DFT results

* LaNi₄In₆(001) surface in I4̄2m, tetragonal, 14.2 Å slab: hybrid DFT (HSE06) (remark: doubtful: it includes the strain energy of another functional's geometry) surface energy σ 1.4 J/m^2
* CuAgIn2Te4 in Pm: SevenNet-0 (machine-learned potential) E_mix (ref. AgInTe₂ and CuInTe₂, both Pmn21) -2.078 meV atom⁻¹
* Mg₃CrN₄ in Pmn2₁, orthorhombic, O incorporated on the N sublattice (ON) (site 2 of 3), 1 out of 16: DFT (LDA) (remark: doubtful: it includes the strain energy of another functional's geometry) ΔE_sub -2.9 eV
* MgZn₆O₇ in Cm, monoclinic, Ag incorporated on the Zn sublattice (AgZn) (site 3 of 6), 1 out of 18: r2SCAN+D3(BJ) calculated max. energy gap near E_F 1.084 eV, calculated energy gap between occupied and unoccupied states 0.000 eV
* Ta₆Al₇(101̄1) surface in R3̄m, rhombohedral, 13.1 Å slab: HISS calculated band-gap energy 0.0 eV
* SrMgAg₂In₂(101̄0) surface in P3̄m1, trigonal, 12.3 Å slab: N12 (remark: doubtful: it includes the strain energy of another functional's geometry) surface energy σ 0.9 J/m^2
* Ba₂Cu₂HfS₅ in C2/m, monoclinic, neutral vacancy on the S sublattice (VS) (next to 2 Cu), 30-atom supercell, elemental reference states: r2SCAN+D3(BJ) defect formation enthalpy ΔH_f 4.0 eV
* SrMgPdAg in R3m, rhombohedral: r2SCAN-L density of electronic states g(E) within roughly 0.2 eV on either side of the Fermi level 0.394 states/eV per atom, avg. Fermi velocity v_F 7.120 10⁵ m/s
* LaAl2Si2 in P-3m1, neutral Al-on-Si antisite, 45-atom cell, from the pure elements: MS1 (remark: doubtful: it includes the strain energy of another functional's geometry) defect formation enthalpy ΔH_f 0.6 eV
* ZrInSb₂ in Amm2, orthorhombic, neutral H interstitial defect (Hᵢ), 24-atom supercell, elemental reference states: r2SCAN+D3(BJ)-ATM+SOC (remark: doubtful: it includes the strain energy of another functional's geometry) defect formation enthalpy ΔH_f 0.7 eV
* Pb₄CdS₅ in I4, tetragonal: DFT-PBEsol average volume per atom 25 Å^3/atom
* Pd₂Hf₃Si₄ in C2/m, monoclinic: hybrid DFT (HSE06) average volume per atom 16 Å^3/atom
* NiSeO3 in Pnma, neutral O vacancy (3-fold site), 40-atom cell: hybrid DFT (HSE06) (remark: not the ground state; doubtful: a label or description may not fit the structure that was computed) mean outward relaxation of the nearest neighbours around the defect -0.152 Å
* Hf₃Ti₂Se₉Te in P3m1, trigonal: SCAN+rVV10 density of electronic states g(E) within roughly 0.4 eV on either side of the Fermi level 0.213 states/eV per atom
* Pt₈PdCu₂ in P1̄, triclinic, neutral vacancy on the Cu sublattice (VCu), cell size N_atoms = 33: DFT (r2SCAN) density of electronic states g(E) within roughly 0.4 eV on either side of the Fermi level 1.135 states/eV per atom
* Au8In2SnPbSb4 in Cmmm: DFT (r2SCAN) average nearest-neighbor distance around Pb (CN = 6) 2.927 Å